compound  space group  functional  net magnetic moment μ [μB/atom]
monoclinic AgCrZrS4  P2/m  GGA-PBE  0.4